DFT results

harmonic transition-state theory on r²SCAN+rVV10//rev-vdW-DF2 run on Si2H6(ads) → SiH3SiH2(ads) + H(ads) on Mo(321) at a F precoverage of 10.8 nm⁻², 1.11 nm² of surface per periodic cell (remark: the same calculation in rev-vdW-DF2 missed its lab check on clean surfaces' barriers; an adsorbed state may be short-lived; the saddle is mainly another motion than the bond's breaking) finished: log₁₀(k_−1/s⁻¹), reverse step, per site with θ = 1 for each reacting adsorbate, T = 300 °C = 12.6
harmonic transition-state theory on RPBE//rev-vdW-DF2 run on CH3OH* → CH3O* + H* on Ir(111) precovered with 3.9 CO/nm², 1.03 nm² of surface per periodic cell finished: log₁₀(k_−1/s⁻¹), reverse step, per site with θ = 1 for each reacting adsorbate, T = 300 °C = 9.5
harmonic transition-state theory on optB88-vdW//rev-vdW-DF2 run on Si2H6* dissociating to SiH3SiH2* + H* on Co/Si-terminated CoSi(100) at 2.6 acac/nm², 1.56 nm² cell, acac: acetylacetonate (remark: the same calculation in rev-vdW-DF2 missed its lab check on clean surfaces' barriers) finished: log₁₀(k_−1/s⁻¹), reverse step, per site with θ = 1 for each reacting adsorbate, T = 300 °C = 8.7, log10 of the probability of reaction per impinging gas molecule at 300 °C, provided the layer does not block it = -1.9
harmonic transition-state theory on r²SCAN+rVV10//rev-vdW-DF2 run on surface reaction Rh(CH2CHCH2)(CO)2(ads) + H(ads) → Rh(CO)2(ads) + CH3CHCH2(ads) on Rh(111) (remark: the same calculation in rev-vdW-DF2 missed its lab check on barriers; a ligand is bound by another atom than usual; DFT didn't follow the whole path; the slab's lower magnetic state isn't used) finished: log₁₀(k_−1/s⁻¹), reverse step, per site with θ = 1 for each reacting adsorbate, T = 300 °C = 5.2